## (0001)-oriented rhombohedral Mn-Co compound MnCo3 surface (No. 166), t_film = 3.9 Å
r2SCAN results
near-Fermi-level density of states (DOS, window half-width ≈ 0.2 eV): 0.793 states/eV per atom
spin polarisation near the Fermi level: -51.17 %
largest on-site spin moment: 3.778 μB

## (110)-oriented orthorhombic Co2Ni2GeSi3 surface (No. 42), t_film = 11.0 Å
r2SCAN results
near-Fermi-level density of states (DOS, window half-width ≈ 0.2 eV): 0.439 states/eV per atom
largest on-site spin moment: 0.846 μB

## (100)-oriented tetragonal Sc-Pd-Cu compound ScPd2Cu surface (No. 139), t_film = 10.1 Å
HSE06 results
near-Fermi-level density of states (DOS, window half-width ≈ 0.2 eV): 0.274 states/eV per atom

## (110)-oriented tetragonal Nb-W-Mo compound NbW5Mo4 surface (No. 123), t_film = 8.9 Å
r2SCAN+SOC results
remark: doubtful
near-Fermi-level density of states (DOS, window half-width ≈ 0.2 eV): 0.696 states/eV per atom

## monoclinic Sr-La-Ga compound SrLaGa2 (No. 11)
HSE12s results
near-Fermi-level density of states (DOS, window half-width ≈ 0.2 eV): 0.507 states/eV per atom

## (001)-oriented tetragonal Sc-Au compound ScAu4 surface (No. 87), t_film = 4.0 Å
HSE06 results
near-Fermi-level density of states (DOS, window half-width ≈ 0.2 eV): 0.438 states/eV per atom

## rhombohedral InTeS2 (No. 166)
HSE06 results
near-Fermi-level density of states (DOS, window half-width ≈ 0.2 eV): 0.297 states/eV per atom
⟨v_F⟩: 6.113 10⁵ m/s

## Pt3Sn (P63/mmc), (0001) surface, 6.9 Å film
r2SCAN+D3(BJ)+SOC results
near-Fermi-level density of states (DOS, window half-width ≈ 0.2 eV): 0.810 states/eV per atom

## (010)-oriented monoclinic Y-Rh-Sn compound Y2RhSn surface (No. 11), t_film = 7.7 Å
HSE06 results
near-Fermi-level density of states (DOS, window half-width ≈ 0.2 eV): 0.496 states/eV per atom

## (110)-oriented orthorhombic Ir-Ni compound Ir3Ni surface (No. 47), t_film = 6.5 Å
HSE06 results
near-Fermi-level density of states (DOS, window half-width ≈ 0.2 eV): 0.910 states/eV per atom

## (110)-oriented tetragonal Mg-Ag-Sn compound Mg5AgSn4 surface (No. 123), t_film = 4.7 Å
WC results
remark: doubtful
near-Fermi-level density of states (DOS, window half-width ≈ 0.2 eV): 0.331 states/eV per atom

## MoNi2Zn, (110) film, about 7 Å thick
HISS results
near-Fermi-level density of states (DOS, window half-width ≈ 0.2 eV): 0.401 states/eV per atom